Relaxed structures from a DFT study of SiH4 adsorbed on Si-terminated IrSi(011) (axes b < a < c) precovered with 7.6 Si per nm²

They can include metastable forms and reference structures, such as a clean host or a free molecule. Learned potentials proposed many of the starting structures, and made any amorphous part.

A slab (H4Ir48Si61), relaxed in rev-vdW-DF2 with the first 48 atoms held:
113
Lattice="13.176 0 0 -5.5698 11.9409 0 0 0 25" pbc="T T F"
Si 6.923 2.416 6
Si -0.296 2.818 6
Si 2.237 5.401 6
Si 8.194 5.803 6
Si -2.449 8.386 6
Si 3.507 8.788 6
Si 6.04 11.371 6
Si -1.179 11.774 6
Ir 0.398 0.6 6.788
Ir 4.62 2.107 6.788
Ir 8.888 3.585 6.788
Ir -0.066 5.092 6.788
Ir 4.201 6.571 6.788
Ir 8.423 8.078 6.788
Ir -0.485 9.556 6.788
Ir 3.737 11.063 6.788
Ir 6.696 0.194 7.05
Ir 10.963 1.672 7.05
Ir 2.009 3.179 7.05
Ir 6.277 4.657 7.05
Ir -2.677 6.164 7.05
Ir 1.59 7.643 7.05
Ir 5.812 9.15 7.05
Ir -3.096 10.628 7.05
Si 2.703 0.961 7.837
Si 8.66 1.364 7.837
Si 11.193 3.947 7.837
Si 3.973 4.349 7.837
Si 6.506 6.932 7.837
Si -0.713 7.334 7.837
Si 1.82 9.917 7.837
Si 7.777 10.319 7.837
Si 12.434 0.724 8.916
Si 5.215 1.126 8.916
Si 7.747 3.709 8.916
Si 0.528 4.111 8.916
Si 3.061 6.694 8.916
Si 9.018 7.096 8.916
Si -1.625 9.68 8.916
Si 4.331 10.082 8.916
Ir 10.131 0.415 9.704
Ir 1.222 1.894 9.704
Ir 5.444 3.401 9.704
Ir 9.712 4.879 9.704
Ir 0.758 6.386 9.704
Ir 5.025 7.864 9.704
Ir -3.929 9.371 9.704
Ir 0.339 10.849 9.704
Ir 7.534 1.518 9.951
Ir -1.381 2.981 10.027
Ir 2.847 4.503 9.954
Ir 7.108 5.966 10.028
Ir -1.839 7.487 9.952
Ir 2.422 8.951 10.029
Ir 6.651 10.473 9.952
Ir -2.265 11.937 10.028
Si 3.52 2.297 10.724
Si 9.514 2.64 10.726
Si -1.165 5.282 10.724
Si 4.828 5.624 10.728
Si 7.327 8.266 10.723
Si 0.141 8.61 10.728
Si 2.64 11.252 10.722
Si -4.547 11.596 10.732
Si 0.058 1.995 11.811
Si 6.025 2.489 11.83
Si 8.545 4.978 11.809
Si 1.34 5.474 11.831
Si 3.857 7.961 11.809
Si -3.345 8.458 11.83
Si -0.827 10.948 11.808
Si 5.147 11.443 11.83
Ir 6.743 0.228 12.531
Ir 2.056 3.216 12.544
Ir -2.632 6.2 12.539
Ir 5.858 9.183 12.532
Ir 8.307 2.73 12.824
Ir 3.623 5.716 12.826
Ir -1.062 8.702 12.827
Ir 7.43 11.691 12.839
Ir 4.086 1.213 12.865
Ir 10.961 1.7 12.875
Ir -0.602 4.201 12.868
Ir 6.277 4.685 12.886
Ir 7.889 7.184 12.868
Ir 1.592 7.67 12.885
Ir 3.204 10.168 12.865
Ir -3.095 10.655 12.876
Si 1.778 1.001 13.6
Si 10.262 3.986 13.592
Si 5.577 6.972 13.591
Si 0.893 9.959 13.594
Si 9.088 0.452 13.728
Si 4.402 3.436 13.735
Si -0.286 6.425 13.734
Si 8.208 9.408 13.733
Si 5.403 0.145 14.628
Si 0.706 3.137 14.635
Si 9.202 6.118 14.633
Si 4.519 9.102 14.63
Si 12.176 1.01 14.828
Si 7.503 3.976 14.828
Si 2.813 6.96 14.829
Si -1.874 9.95 14.823
Si 7.425 1.441 14.977
Si 2.737 4.424 14.981
Si -1.95 7.414 14.981
Si 6.54 10.405 14.969
H -4.095 11.66 16.315
H 3.389 1.164 16.753
Si 2.205 0.493 17.367
H 1.288 1.522 17.935
H -2.915 11.498 18.437

A slab (H4Ir48Si61), relaxed in rev-vdW-DF2 with the first 48 atoms held:
113
Lattice="13.176 0 0 -5.5698 11.9409 0 0 0 25" pbc="T T F"
Si 6.923 2.416 6
Si -0.296 2.818 6
Si 2.237 5.401 6
Si 8.194 5.803 6
Si -2.449 8.386 6
Si 3.507 8.788 6
Si 6.04 11.371 6
Si -1.179 11.774 6
Ir 0.398 0.6 6.788
Ir 4.62 2.107 6.788
Ir 8.888 3.585 6.788
Ir -0.066 5.092 6.788
Ir 4.201 6.571 6.788
Ir 8.423 8.078 6.788
Ir -0.485 9.556 6.788
Ir 3.737 11.063 6.788
Ir 6.696 0.194 7.05
Ir 10.963 1.672 7.05
Ir 2.009 3.179 7.05
Ir 6.277 4.657 7.05
Ir -2.677 6.164 7.05
Ir 1.59 7.643 7.05
Ir 5.812 9.15 7.05
Ir -3.096 10.628 7.05
Si 2.703 0.961 7.837
Si 8.66 1.364 7.837
Si 11.193 3.947 7.837
Si 3.973 4.349 7.837
Si 6.506 6.932 7.837
Si -0.713 7.334 7.837
Si 1.82 9.917 7.837
Si 7.777 10.319 7.837
Si 12.434 0.724 8.916
Si 5.215 1.126 8.916
Si 7.747 3.709 8.916
Si 0.528 4.111 8.916
Si 3.061 6.694 8.916
Si 9.018 7.096 8.916
Si -1.625 9.68 8.916
Si 4.331 10.082 8.916
Ir 10.131 0.415 9.704
Ir 1.222 1.894 9.704
Ir 5.444 3.401 9.704
Ir 9.712 4.879 9.704
Ir 0.758 6.386 9.704
Ir 5.025 7.864 9.704
Ir -3.929 9.371 9.704
Ir 0.339 10.849 9.704
Ir 7.533 1.517 9.953
Ir -1.382 2.98 10.028
Ir 2.848 4.502 9.952
Ir 7.108 5.966 10.028
Ir -1.84 7.488 9.951
Ir 2.422 8.951 10.026
Ir 6.65 10.473 9.954
Ir -2.265 11.936 10.028
Si 3.523 2.295 10.722
Si 9.514 2.639 10.728
Si -1.163 5.281 10.721
Si 4.826 5.626 10.731
Si 7.323 8.267 10.723
Si 0.141 8.61 10.726
Si 2.638 11.252 10.723
Si -4.545 11.594 10.728
Si 0.052 1.988 11.808
Si 6.026 2.485 11.829
Si 8.544 4.974 11.807
Si 1.342 5.469 11.829
Si 3.86 7.963 11.81
Si -3.35 8.457 11.83
Si -0.83 10.946 11.809
Si 5.142 11.442 11.831
Ir 6.739 0.227 12.537
Ir 2.053 3.209 12.53
Ir -2.631 6.196 12.529
Ir 5.857 9.184 12.542
Ir 8.309 2.728 12.826
Ir 3.625 5.716 12.837
Ir -1.067 8.698 12.823
Ir 7.425 11.684 12.826
Ir 4.084 1.211 12.866
Ir 10.963 1.696 12.886
Ir -0.602 4.193 12.863
Ir 6.276 4.681 12.874
Ir 7.887 7.18 12.863
Ir 1.587 7.667 12.874
Ir 3.199 10.168 12.866
Ir -3.097 10.652 12.886
Si 1.773 0.999 13.592
Si 10.263 3.986 13.592
Si 5.579 6.969 13.598
Si 0.888 9.954 13.591
Si 9.085 0.451 13.734
Si 4.403 3.435 13.731
Si -0.288 6.42 13.727
Si 8.203 9.403 13.734
Si 5.398 0.146 14.632
Si 0.713 3.131 14.629
Si 9.204 6.112 14.626
Si 4.506 9.104 14.634
Si 12.187 0.987 14.829
Si 7.497 3.976 14.822
Si 2.8 6.976 14.827
Si -1.871 9.943 14.828
Si 7.422 1.44 14.981
Si 2.735 4.431 14.969
Si -1.95 7.408 14.976
Si 6.537 10.392 14.979
H 5.284 5.687 16.322
H 7.194 7.144 16.743
Si 6.019 6.465 17.367
H 5.102 7.487 17.946
H 6.484 5.53 18.432

A slab (H4Ir48Si61), relaxed in rev-vdW-DF2 with the first 48 atoms held:
113
Lattice="13.176 0 0 -5.5698 11.9409 0 0 0 25" pbc="T T F"
Si 6.923 2.416 6
Si -0.296 2.818 6
Si 2.237 5.401 6
Si 8.194 5.803 6
Si -2.449 8.386 6
Si 3.507 8.788 6
Si 6.04 11.371 6
Si -1.179 11.774 6
Ir 0.398 0.6 6.788
Ir 4.62 2.107 6.788
Ir 8.888 3.585 6.788
Ir -0.066 5.092 6.788
Ir 4.201 6.571 6.788
Ir 8.423 8.078 6.788
Ir -0.485 9.556 6.788
Ir 3.737 11.063 6.788
Ir 6.696 0.194 7.05
Ir 10.963 1.672 7.05
Ir 2.009 3.179 7.05
Ir 6.277 4.657 7.05
Ir -2.677 6.164 7.05
Ir 1.59 7.643 7.05
Ir 5.812 9.15 7.05
Ir -3.096 10.628 7.05
Si 2.703 0.961 7.837
Si 8.66 1.364 7.837
Si 11.193 3.947 7.837
Si 3.973 4.349 7.837
Si 6.506 6.932 7.837
Si -0.713 7.334 7.837
Si 1.82 9.917 7.837
Si 7.777 10.319 7.837
Si 12.434 0.724 8.916
Si 5.215 1.126 8.916
Si 7.747 3.709 8.916
Si 0.528 4.111 8.916
Si 3.061 6.694 8.916
Si 9.018 7.096 8.916
Si -1.625 9.68 8.916
Si 4.331 10.082 8.916
Ir 10.131 0.415 9.704
Ir 1.222 1.894 9.704
Ir 5.444 3.401 9.704
Ir 9.712 4.879 9.704
Ir 0.758 6.386 9.704
Ir 5.025 7.864 9.704
Ir -3.929 9.371 9.704
Ir 0.339 10.849 9.704
Ir 7.533 1.518 9.951
Ir -1.381 2.981 10.027
Ir 2.846 4.503 9.953
Ir 7.108 5.965 10.028
Ir -1.84 7.487 9.952
Ir 2.422 8.951 10.029
Ir 6.651 10.473 9.952
Ir -2.265 11.937 10.028
Si 3.52 2.297 10.724
Si 9.514 2.64 10.726
Si -1.165 5.281 10.723
Si 4.828 5.624 10.728
Si 7.327 8.266 10.722
Si 0.141 8.61 10.728
Si 2.64 11.252 10.721
Si -4.547 11.596 10.732
Si 0.057 1.994 11.811
Si 6.024 2.488 11.83
Si 8.544 4.977 11.809
Si 1.339 5.473 11.831
Si 3.856 7.96 11.808
Si -3.346 8.457 11.83
Si -0.828 10.946 11.808
Si 5.146 11.441 11.83
Ir 6.742 0.227 12.53
Ir 2.054 3.215 12.543
Ir -2.633 6.199 12.538
Ir 5.857 9.181 12.531
Ir 8.306 2.729 12.824
Ir 3.622 5.715 12.826
Ir -1.063 8.7 12.826
Ir 7.429 11.689 12.838
Ir 4.085 1.211 12.864
Ir 10.96 1.698 12.874
Ir -0.603 4.199 12.867
Ir 6.276 4.684 12.886
Ir 7.888 7.183 12.867
Ir 1.59 7.668 12.885
Ir 3.202 10.166 12.864
Ir -3.097 10.653 12.875
Si 1.777 1 13.598
Si 10.261 3.985 13.592
Si 5.576 6.971 13.591
Si 0.891 9.958 13.592
Si 9.086 0.451 13.727
Si 4.401 3.435 13.734
Si -0.287 6.423 13.734
Si 8.207 9.407 13.733
Si 5.402 0.144 14.627
Si 0.705 3.136 14.634
Si 9.201 6.117 14.633
Si 4.518 9.102 14.63
Si 12.174 1.009 14.827
Si 7.501 3.974 14.828
Si 2.812 6.959 14.829
Si -1.876 9.948 14.823
Si 7.424 1.44 14.976
Si 2.736 4.423 14.98
Si -1.951 7.412 14.98
Si 6.539 10.404 14.97
H -4.094 11.667 16.33
H 3.387 1.187 16.727
Si 2.208 0.526 17.361
H 1.29 1.566 17.909
H -2.907 11.559 18.452

A slab (H4Ir48Si61), relaxed in rev-vdW-DF2 with the first 48 atoms held:
113
Lattice="13.176 0 0 -5.5698 11.9409 0 0 0 25" pbc="T T F"
Si 6.923 2.416 6
Si -0.296 2.818 6
Si 2.237 5.401 6
Si 8.194 5.803 6
Si -2.449 8.386 6
Si 3.507 8.788 6
Si 6.04 11.371 6
Si -1.179 11.774 6
Ir 0.398 0.6 6.788
Ir 4.62 2.107 6.788
Ir 8.888 3.585 6.788
Ir -0.066 5.092 6.788
Ir 4.201 6.571 6.788
Ir 8.423 8.078 6.788
Ir -0.485 9.556 6.788
Ir 3.737 11.063 6.788
Ir 6.696 0.194 7.05
Ir 10.963 1.672 7.05
Ir 2.009 3.179 7.05
Ir 6.277 4.657 7.05
Ir -2.677 6.164 7.05
Ir 1.59 7.643 7.05
Ir 5.812 9.15 7.05
Ir -3.096 10.628 7.05
Si 2.703 0.961 7.837
Si 8.66 1.364 7.837
Si 11.193 3.947 7.837
Si 3.973 4.349 7.837
Si 6.506 6.932 7.837
Si -0.713 7.334 7.837
Si 1.82 9.917 7.837
Si 7.777 10.319 7.837
Si 12.434 0.724 8.916
Si 5.215 1.126 8.916
Si 7.747 3.709 8.916
Si 0.528 4.111 8.916
Si 3.061 6.694 8.916
Si 9.018 7.096 8.916
Si -1.625 9.68 8.916
Si 4.331 10.082 8.916
Ir 10.131 0.415 9.704
Ir 1.222 1.894 9.704
Ir 5.444 3.401 9.704
Ir 9.712 4.879 9.704
Ir 0.758 6.386 9.704
Ir 5.025 7.864 9.704
Ir -3.929 9.371 9.704
Ir 0.339 10.849 9.704
Ir 7.534 1.517 9.952
Ir -1.382 2.981 10.028
Ir 2.847 4.503 9.951
Ir 7.109 5.966 10.027
Ir -1.84 7.488 9.953
Ir 2.421 8.95 10.028
Ir 6.65 10.472 9.952
Ir -2.265 11.936 10.029
Si 3.523 2.296 10.721
Si 9.512 2.641 10.732
Si -1.166 5.282 10.723
Si 4.827 5.625 10.726
Si 7.325 8.267 10.723
Si 0.141 8.609 10.728
Si 2.64 11.251 10.722
Si -4.546 11.595 10.728
Si 0.055 1.99 11.807
Si 6.029 2.485 11.829
Si 8.546 4.978 11.811
Si 1.337 5.472 11.83
Si 3.857 7.961 11.809
Si -3.348 8.457 11.831
Si -0.831 10.944 11.808
Si 5.143 11.441 11.829
Ir 6.74 0.224 12.53
Ir 2.055 3.211 12.53
Ir -2.633 6.199 12.542
Ir 5.856 9.183 12.537
Ir 8.312 2.733 12.838
Ir 3.619 5.714 12.823
Ir -1.065 8.699 12.826
Ir 7.426 11.684 12.826
Ir 4.085 1.209 12.864
Ir 10.962 1.697 12.875
Ir -0.602 4.196 12.863
Ir 6.273 4.683 12.874
Ir 7.886 7.184 12.866
Ir 1.589 7.668 12.886
Ir 3.201 10.168 12.866
Ir -3.097 10.653 12.886
Si 1.774 1.001 13.593
Si 10.266 3.984 13.599
Si 5.574 6.969 13.591
Si 0.889 9.955 13.591
Si 9.09 0.45 13.733
Si 4.399 3.435 13.727
Si -0.286 6.419 13.734
Si 8.202 9.407 13.733
Si 5.4 0.146 14.629
Si 0.714 3.129 14.627
Si 9.194 6.12 14.634
Si 4.514 9.101 14.632
Si 12.184 0.992 14.822
Si 7.487 3.993 14.827
Si 2.815 6.958 14.828
Si -1.874 9.943 14.829
Si 7.422 1.447 14.969
Si 2.737 4.424 14.976
Si -1.951 7.407 14.98
Si 6.538 10.396 14.98
H 9.964 2.702 16.325
H -1.28 4.129 16.748
Si 10.703 3.479 17.369
H 9.798 4.526 17.924
H 11.139 2.551 18.451

A slab (H4Ir48Si61), relaxed in rev-vdW-DF2 with the first 48 atoms held:
113
Lattice="13.176 0 0 -5.5698 11.9409 0 0 0 25" pbc="T T F"
Si 6.923 2.416 6
Si -0.296 2.818 6
Si 2.237 5.401 6
Si 8.194 5.803 6
Si -2.449 8.386 6
Si 3.507 8.788 6
Si 6.04 11.371 6
Si -1.179 11.774 6
Ir 0.398 0.6 6.788
Ir 4.62 2.107 6.788
Ir 8.888 3.585 6.788
Ir -0.066 5.092 6.788
Ir 4.201 6.571 6.788
Ir 8.423 8.078 6.788
Ir -0.485 9.556 6.788
Ir 3.737 11.063 6.788
Ir 6.696 0.194 7.05
Ir 10.963 1.672 7.05
Ir 2.009 3.179 7.05
Ir 6.277 4.657 7.05
Ir -2.677 6.164 7.05
Ir 1.59 7.643 7.05
Ir 5.812 9.15 7.05
Ir -3.096 10.628 7.05
Si 2.703 0.961 7.837
Si 8.66 1.364 7.837
Si 11.193 3.947 7.837
Si 3.973 4.349 7.837
Si 6.506 6.932 7.837
Si -0.713 7.334 7.837
Si 1.82 9.917 7.837
Si 7.777 10.319 7.837
Si 12.434 0.724 8.916
Si 5.215 1.126 8.916
Si 7.747 3.709 8.916
Si 0.528 4.111 8.916
Si 3.061 6.694 8.916
Si 9.018 7.096 8.916
Si -1.625 9.68 8.916
Si 4.331 10.082 8.916
Ir 10.131 0.415 9.704
Ir 1.222 1.894 9.704
Ir 5.444 3.401 9.704
Ir 9.712 4.879 9.704
Ir 0.758 6.386 9.704
Ir 5.025 7.864 9.704
Ir -3.929 9.371 9.704
Ir 0.339 10.849 9.704
Ir 7.533 1.518 9.951
Ir -1.381 2.981 10.027
Ir 2.846 4.503 9.953
Ir 7.108 5.965 10.028
Ir -1.84 7.487 9.952
Ir 2.421 8.951 10.028
Ir 6.651 10.472 9.952
Ir -2.265 11.936 10.028
Si 3.52 2.296 10.723
Si 9.513 2.64 10.726
Si -1.165 5.281 10.722
Si 4.827 5.623 10.728
Si 7.327 8.266 10.721
Si 0.141 8.609 10.728
Si 2.64 11.252 10.721
Si -4.547 11.596 10.732
Si 0.056 1.992 11.81
Si 6.023 2.486 11.829
Si 8.542 4.975 11.809
Si 1.338 5.471 11.831
Si 3.855 7.958 11.808
Si -3.347 8.455 11.829
Si -0.83 10.944 11.807
Si 5.145 11.439 11.829
Ir 6.741 0.224 12.529
Ir 2.053 3.213 12.541
Ir -2.634 6.197 12.536
Ir 5.856 9.179 12.529
Ir 8.305 2.728 12.823
Ir 3.621 5.713 12.826
Ir -1.064 8.698 12.826
Ir 7.428 11.687 12.838
Ir 4.084 1.209 12.862
Ir 10.959 1.696 12.873
Ir -0.605 4.197 12.866
Ir 6.275 4.681 12.885
Ir 7.887 7.181 12.865
Ir 1.589 7.666 12.886
Ir 3.201 10.164 12.863
Ir -3.098 10.651 12.875
Si 1.776 0.998 13.599
Si 10.26 3.983 13.591
Si 5.576 6.969 13.591
Si 0.891 9.956 13.593
Si 9.085 0.449 13.727
Si 4.4 3.432 13.734
Si -0.289 6.42 13.733
Si 8.205 9.405 13.732
Si 5.401 0.143 14.626
Si 0.704 3.133 14.633
Si 9.2 6.114 14.631
Si 4.517 9.1 14.628
Si 12.172 1.007 14.827
Si 7.499 3.972 14.828
Si 2.811 6.957 14.829
Si -1.876 9.947 14.823
Si 7.423 1.438 14.975
Si 2.734 4.421 14.979
Si -1.952 7.41 14.979
Si 6.538 10.402 14.968
H -4.094 11.662 16.323
H 3.41 1.145 16.745
Si 2.216 0.497 17.367
H 1.313 1.546 17.922
H -2.919 11.51 18.449
